DFT results

crystal & space group & system & method & remark & result \\
\hline
BiSnCuAu & P3m1 & - & PET-OMat-S (machine-learned potential) & - & volume 22.9 Å3/atom \\
NiCrSi & Pnma & - & PBE & - & largest local magnetic moment (spin contribution) 2.250 μ_B \\
RuN & P-62m & lattice fixed to that of TaN & PBE & - & net magnetization 0.21 Bohr magnetons per atom \\
AlCuRu & F-43m & biaxially strained by +3% in the (111) plane & revPBE & - & calculated energy gap 0.00 eV \\
NiAs2 & Fm-3m & +1.5% axial strain along [110] at fixed cross-section & PBE & without LO-TO splitting & highest optical phonon frequency at Γ 165 cm^-1 \\
NiRu11 & P-6m2 & - & LDA & - & DOS near E_F (about ±0.4 eV) 0.918 states/eV per atom \\
PtCs2I6 & Fm-3m & - & r2SCAN & - & electron effective mass m* 0.41 m_e \\
K2Ca2Cl5Br & Cmmm & - & RPBE & - & calculated E_g (direct) 4.860 eV \\
alpha-HScO2 & Pnma & - & PBEsol & - & harmonic average of the effective mass of holes over crystal directions 2.074 m_e \\
TaTiRu2Co2 & Imm2 & -3% biaxial strain in the (010) plane & r2SCAN & - & volume 13.3 Å3/atom \\
Zn4S3Se & P3m1 & - & PBEsol & - & volume 20.0 Å3/atom \\
MgGeV2O8 & Amm2 & - & LDA & - & volume 10.8 Å3/atom \\